Computed values

| compound | symmetry | system | theory | remark | result |
|---|---|---|---|---|---|
| interstitial F in the Ru(10-10) subsurface | - | 1.4 F atoms/nm², most stable site 2.15 to 4.3 Å deep | rev-vdW-DF2 | - | z(F) − z(top atoms of clean surface) -3.49 Å; closest fluorine–ruthenium contact distance 1.97 Å; net charge on fluorine (Bader partitioning) -0.70 e |
| SiO2 on Si0.5Ge0.5(001) strained to Si | - | Si dangling bond (backed by two Si and one Ge, a model of the Pb1 centre) near the interface, 1.0 Å into the Si0.5Ge0.5 from interface 1, total charge 0, reaction: Si• + HF → Si-F + H | r²SCAN+rVV10 | one path at one site in one model; the released atom ends up bonded, not free; not checked against measurements | energy of the reaction-path starting point relative to the neutral dangling bond and HF at infinite separation -0.39 eV; final-state energy, EFS, with the bare neutral dangling bond and HF in the gas phase as the energy zero -0.21 eV |
| wurtzite AlN | P63mc | Sc replacing Al next to Mg replacing Al, charge 0, spin 1/2, about Cs symmetry, nucleus: Sc with 4 N at 2.04 to 2.05 Å, part of the defect, 4.98 Å from the atom with the most spin | PBEsol on HSE06 geometries | transition-metal guests' couplings missed their lab check | scandium-45 isotropic hyperfine constant 12.1 MHz; anisotropic hyperfine constant b of ⁴⁵Sc (A∥ = a + 2b) 3.46 MHz |
| amorphous Ga-Zn-O with Ga:Zn = 2:1 | - | O atom (bonded to 3 Ga; 2.95 Å from the defect) at interstitial H (charge +1; as a hydroxyl; nearest metals Ga at 2.5 Å, Ga at 2.6 Å, Ga at 2.7 Å, Zn at 2.9 Å and Ga at 2.9 Å) | LAK on r²SCAN geometries | such values missed their lab check; a learned potential made the glass; includes a lasting rearrangement of the glass | ¹⁷O C_Q 5.65 MHz |
| H2O2-mediated cleavage of the Si-N bond of the silicon nitride cluster model Si(OH)3-N(SiH3)2 in water, the O-O bond of H2O2 staying intact | - | 3 further explicit waters, etchant at 1 mol/L, associative path | ωB97M-V/SMD//B3LYP-D4 | this method missed its lab check; the change with temperature is unreliable; ωB97M-V's Si-N barriers are far below those from measured etch rates | overall free-energy barrier ΔG‡ (80 °C, largest climb from the reactants or any earlier minimum) 114.9 kJ/mol; decadic logarithm of the Eyring–Polanyi rate per bond in s⁻¹ at 80 °C with etchant at 1 mol dm⁻³ -4.1 |
| amorphous HfO2 between Ti3AlC(001) electrodes | - | Al atom (bonded to 1 C at 2.17 Å, 5 Ti at 2.90 to 3.06 Å and 1 Hf at 3.33 Å; bonded to the added C; in the electrode's outer plane) at C on O's site (0.4 Å outside the electrode's outer plane) in a stack | PBEsol ΔSCF on r²SCAN geometries | atoms' shifts narrowly missed their lab check; one small model of the interface; includes a wider rearrangement of the stack; atoms move off their sites; the stack's own moments are left out; the frozen core made Al's shifts 12% off in test molecules | Al 2p chemical shift relative to the same atom in the absence of the defect -0.19 eV; contribution of initial-state effects to the aluminum 2p XPS shift compared with the same atom without the defect -0.01 eV; final-state relaxation contribution to the Al 2p BE shift vs. the same atom with no defect -0.18 eV |
| amorphous SiO2 with a surface OH concentration of 4.1 × 10¹⁴ cm⁻² | - | etch step (*O)SiF3 + HF(g) + NH3(g) → *OH + NH3(g) + SiF4(g) (HF breaking the last Si-O back bond, with NH3 as the proton's relay; once the site has reacted with 2 HF), at a site where one Si atom starts bonded to F at 1.57, F at 1.57, F at 1.57, O at 1.59 Å, 1.45 nm² cell | ωB97M-V//r²SCAN+rVV10 | r2SCAN+rVV10 missed its lab check on barriers; a higher saddle may lie on the way; a lower path may exist; a structure isn't fully relaxed; one patch of a glass that a learned potential made; one site of one small amorphous model; the saddle covers only a later part of the step; the saddle may be that of another motion; the surface is metastable, as it has a lower form | TS energy relative to separated reactants -0.78 eV |
| aqueous TiF3-OTi(OH)3 + HF2⁻ reaction (Ti–O cleavage, TiO2 cluster model) | - | 3 further explicit waters, etchant at 1 mol/L, an alternative to the lowest path found, a path on which the metal first binds the new group | LC-ωPBE-D3(BJ)/SMD//B3LYP-D4 | this method missed its lab check; the metal has fewer neighbors than in many solids, so may react far more easily than its film; the metal may hold too few waters; ωB97M-V's barriers on metals are below measured ones; forms with a further bridge, which can be much lower, were left out | overall free-energy barrier ΔG‡ (25 °C, largest climb from the reactants or any earlier minimum) 68.1 kJ/mol |
| surface reaction CCCCC* → CCC* + C2* on η2 CuAl(001) (Al/Cu termination, b < c < a setting) | - | - | RPBE//rev-vdW-DF2 | the barrier may be far too high, as the path may not begin at the reactant's lowest pose | intrinsic activation energy of the surface step, from the adsorbed reactant 1.96 eV |
| zinc-blende InAs | F-43m | Sn on As's site, charge +1, 2 unpaired electrons, no free-carrier scattering | PBEsol (partly with r²SCAN force constants) + T-matrix and Boltzmann transport | the same calculation in r2SCAN missed its lab check on dopants that give free carriers; the defect's scattering is probably a little low; leaves out scattering by the defect's spin or reorientation; rough, as its electronic state depends on the k-points; the host's gap nearly or wholly closes in this functional | n_defect for a 10% reduction in κL at 300 K 6.2e+18 per cm³; n_defect for a 50% reduction in κL at 300 K 1.3e+20 per cm³ |
| gas-phase dissociative ionization e⁻ + BCpMe2 → BCpMe⁺ + CH3 + 2 e⁻ | - | - | r²SCAN-D4//ωB97X-D3(BJ) | not checked against measurements | thermochemical onset at 0 K 8.39 eV |
| amorphous Ga-Zn-O with Ga:Zn = 1:1 | - | O atom (bonded to 2 Ga and 1 Zn; 2.64 Å from the defect) at interstitial H (charge +1; as a hydroxyl; nearest metals Zn at 2.3 Å, Zn at 2.3 Å, Ga at 2.4 Å, Zn at 2.5 Å and Ga at 3.0 Å) | r2SCAN | not checked against measurements; a learned potential made the glass; without the cell's charged background, about 0.2 eV higher per unit of positive charge; with the core hole its sign may differ | O 1s XPS binding energy shift (initial-state approximation) referenced to the mean of all O sites in the defect-free film 0.39 eV; initial-state O 1s core-level shift (CLS) from the same atom's binding energy in the pristine structure 0.19 eV |
| the transition state of the gas-phase protolysis Al(N(CH3)2)3 + PH3 → Al(N(CH3)2)2(PH2) + HN(CH3)2 | - | singlet path | ωB97X-D3(BJ) | - | bond-forming H···N distance 1.41 Å; Mayer's bond order for the nascent hydrogen-nitrogen bond 0.28 |
| 3R-MoS2 | - | Ni replacing Mo | HSE06 | less sure for a partly filled d or f shell; a charge may not be stable; this method missed its lab check | double acceptor level (2-/-) above Ev 1.02 eV; double acceptor level (2-/-) below Ec 0.28 eV |
| fluorinated Y2O3(111) surface of the bixbyite phase at a F coverage of 3.1 nm⁻² | - | reaction Y(PMe3)* + 3 F* → Y vacancy + YF3(PMe3)(g) at a top Y atom (originally bonded to 3 O and 3 F), 1.94 nm² cell | ωB97M-V//r²SCAN+rVV10 | not checked against measurements; a state may be metastable | etch product desorption energy 8.56 eV |
| hydroxylated MgO(111) (13.1 bridging OH/nm²) after OH → F exchange at 9.8 sites per nm² | - | reaction OH(surface) + HF(g) → F(surface) + H2O(g), 0.92 nm² cell | RPA@PBEsol//r²SCAN+rVV10 | not checked against measurements | mean reaction energy between zero coverage and this coverage -0.76 eV |
| alpha-Al2O3 | - | F replacing O next to Ca replacing Al, charge +1, spin 1/2, about C1 symmetry, nucleus: F with 2 Al at 1.83 to 1.99 Å and 1 Ca at 2.10 Å, part of the defect, 5.73 Å from the atom with the most spin | HSE06 | in a test radical the isotropic part was over 25% off the all-electron value | ¹⁹F isotropic hfc constant -0.81 MHz; anisotropic ¹⁹F hyperfine constant b (A∥ = a + 2b) 0.88 MHz |
| Mo(NH3)(PF3)3* dissociation to Mo(PF3)3* + NH3* on β-Mo2N(001) (Mo/N termination) | - | - | rev-vdW-DF2 | - | Mo-N bond length in the transition state (breaking bond) 2.44 Å; modulus of the imaginary harmonic frequency of the transition structure on a rigid slab 139 cm-1; total net Bader charge of the adsorbed species in the TS geometry -0.83 e; ZPE correction to the forward barrier -0.03 eV |
| β-Ga2O3 | - | Fe interstitial, charge +3, 5 unpaired electrons, no free-carrier scattering, 1e20 defects/cm³, averaged over directions | r²SCAN + T-matrix and Boltzmann transport | this method missed its lab check on dopants that give free carriers; the defect's scattering is probably a little low; leaves out scattering by the defect's spin or reorientation | lattice thermal conductivity (LTC) at T = 200 K 17.0 W m⁻¹ K⁻¹; lattice thermal conductivity (LTC) at T = 400 K 9.49 W m⁻¹ K⁻¹; lattice thermal conductivity (LTC) at T = 600 K 6.79 W m⁻¹ K⁻¹ |
| Si•(Si₂Ge) dangling bond near the SiO2/Si0.75Ge0.25(110) interface with the Si0.75Ge0.25 held to the Si in-plane lattice | - | 0.8 Å into the Si0.75Ge0.25 from interface 2, total charge 0, reaction: Si• + HF → Si-F + H | HISS + transition-state theory with a kT/h prefactor | one path at one site in one model; the released atom ends up bonded, not free; not checked against measurements | lg(kf/s⁻¹), ZPE-corrected, at 125 °C -4.2; lg(kf/s⁻¹), ZPE-corrected, at 400 °C 3.0; common logarithm of the zero-point-corrected back-reaction rate in s⁻¹ at 125 °C -3.7; common logarithm of the zero-point-corrected back-reaction rate in s⁻¹ at 400 °C 3.3 |
| rhombohedral LaAlO3 | - | Sr replacing La next to F replacing O, in its lowest form at each charge | HSE06 | rough, as the host's stress is far from linear; depends on the cell's size; it may have changed its form; not checked against measurements | ΔE_form (+1% strain, uniaxial stress ∥ [100], q = 0, most stable orientation) 109 meV |
| clean Ir(111) | - | band of the bend of IrH bonded to 9 Ir (the lower in wavenumber of 2 such; one mode per cell) at the reacting site before the step Et* + H* → C2H6 (earlier: C2H6 dissociates at a bond to H), 1.0 nm² cell | rev-vdW-DF2 | such values missed their lab check in r2SCAN+rVV10 | harmonic vibrational wavenumber ν̃ 389 cm-1 |
| HfO2 (amorphous, 6.7 surface OH per nm²) | - | surface O atom (bonded to H and 2 Hf, and to Hf of the adsorbate; 1.1 Å below the adsorbate-free surface's top heavy atom) beside the adsorbed product of the step O-Hf(NEtMe)3* + H2O → O-Hf(NEtMe)2(OH)* + HNEtMe (earlier: Hf(NEtMe)4 binds at O-H and loses NEtMe as HNEtMe), coverage 0.84 per nm² | HSE06 ΔSCF on r²SCAN+rVV10 geometries | its lab check passed, but had no case like this; one small patch, and a learned potential made the glass; the product may have lower forms | BE(O 1s) relative to E_vac of the surface prior to adsorption (single-line experimental calibration) 536.75 eV; O 1s binding energy shift relative to the substrate peak 2.40 eV |
| amorphous In-Zn-O with In:Zn = 5:1 | - | O atom (bonded to 3 In and 1 Zn at 1.98 to 2.39 Å), defect-free, quenched sample 3 | r2SCAN | such values missed their lab check; a learned potential made the glass | ¹⁷O C_Q 1.63 MHz; ηQ 0.30 |
| C1 Si1 | P63mc | Ta dopant on the Si sublattice at the C core of the 90° Shockley partial on the basal plane, 4H polytype, Burgers vector 1/3⟨1-100⟩, line along ⟨11-20⟩, glide plane (0001), core structure: glide set, with the single-period reconstruction, one defect per 12.3 Å of line | HSE06 on r²SCAN geometries | the same calculation in r2SCAN missed its lab check in Si | defect–dislocation binding energy at midgap EF, q = 0 at the core and q = +1 in the bulk, positive for attraction 1.38 eV; Eb to the dislocation (q = +1, Eb > 0 attractive) 1.37 eV; Eb to the dislocation (q = 0, Eb > 0 attractive) 2.33 eV |
| SiHBr* on Si-terminated HfSi(210) (cell axes b < c < a) | - | - | r²SCAN+rVV10//rev-vdW-DF2 | the same calculation in rev-vdW-DF2 missed its lab check | formation energy w.r.t. SiH4(g) + HBr(g) + H2(g) -1.89 eV |
| La-substituted cubic SrTiO3 (Pm-3m) ([La] = 6.2×10²⁰ cm⁻³, 3.7% of Sr sites) | - | periodic array of neutral dopants, at the undoped r2SCAN lattice, no spin-orbit coupling | LAK on r²SCAN geometries | the same calculation in HSE06 missed its lab check; forms that distort the whole host were lower | calculated Eg(doped) − Eg(undoped), taken between host-like band edges 0.072 eV |
| (100)-oriented Si0.5Ge0.5 with a bare surface (tilted dimers, p(2×2) superstructure) | - | Si atom (bonded to H and 3 C) of intact adsorbed SiHMe3, coverage 0.82 per nm² | r²SCAN on r²SCAN+rVV10 geometries | one random arrangement of the alloy; less sure, as electrons probably drifted into a level that the hole pulls down | Q_Bader of Si (final state, incl. core-hole charge) 1.68 e; screening electrons gained by the adsorbate with the core hole (Bader count, which overstates charge transfer) 0.29 |
| CH3N(CH2)CH2(ads) → CH2N(CH2)CH2(ads) + H(ads) on the Pt(111) surface | - | - | optB88-vdW//rev-vdW-DF2 | not checked against measurements | ΔE_rxn (species adsorbed separately) -0.26 eV |
| amorphous In-Ga oxide (In:Ga = 3:1) | - | In atom (bonded to 6 O; to 5 O without the defect; 2.72 Å from the defect) at interstitial H (charge +1; as a hydroxyl; nearest metals In at 2.7 Å, In at 2.7 Å, In at 2.8 Å, Ga at 3.1 Å and In at 3.5 Å) | r2SCAN | such values missed their lab check, which had only other elements; a learned potential made the glass | quadrupole coupling constant C_Q of ¹¹⁵In 179 MHz; ηQ 0.70 |
| bare RuAl(110) | - | ordered monolayer of the alkyne C12H5F17 (R-C≡CH → RCC* + ½ H2, R = 1H,1H,2H,2H-perfluorodecyl), 2.66 molecules per nm², 1 per cell | optB88-vdW on rev-vdW-DF2 geometries | not checked against measurements; r2SCAN+rVV10's magnetism here may be an artefact; noisy by about 0.05 eV | work function of the bare surface 4.91 eV |
| otherwise clean AlAs(110) | - | reaction AsH2C(CH3)3(g) + Cl* → AsHC(CH3)3* + HCl(g) (exchange with a surface group; the molecule's H atom bonds to the surface group's Cl atom, and the rest of the molecule stays on the surface) at a surface Al atom, a neighbouring As bears H, 1.36 nm² cell | rev-vdW-DF2//r²SCAN+rVV10 | not checked against measurements | reactant adsorption energy (negative if bound) -1.04 eV; energy of the separated products relative to the separated reactants 1.20 eV |